DFT results

trigonal KYPdCl6 in P312 / r2SCAN+rVV10 / hole mass (in the ab plane): 15 m_e